- non-crystalline Si$_3$N$_4$ with 4.3 surface NH$_2$ and 4.3 surface NH per square nanometer, reaction RuO4 → RuO4* (in which the surface's Si-N bond parts) at a full inhibitor layer of benzotriazole (bound by benzotriazole + NH2* → C6H4N3* + NH3; 3.4 per nm²), less one molecule per cell,, 1.16 nm² slab cell, gas phase at 10 Pa: transition-state theory on optB88-vdW//r2SCAN+rVV10 (remark: not checked against measurements; from a constrained structure, not a true saddle; its edge-sharing tetrahedra may be unusually reactive; one patch of a glass that a learned potential made; the slab has a lower form; with estimated vibrations) log10 of the rate constant of the reaction from the adsorbed state in s⁻¹ (250 °C) -32.5
- amorphous SiO2 with 4.1 OH per nm², reaction [C5H7O2]* + MoO2Cl2 → Cl* + [C5H7O2]MoO2Cl* at a full inhibitor layer of acetylacetone (enol) (bound by Hacac → C5H7O2* + H*; 0.7 per nm²), 1.45 nm² cell, gas at 10 Pa: transition-state theory on rev-vdW-DF2//r2SCAN+rVV10 (remark: not checked against measurements; one patch of a glass that a learned potential made; the slab has a lower form; with estimated vibrations) log10 of the rate constant of the reaction from the adsorbed state in s⁻¹ (400 °C) 1.6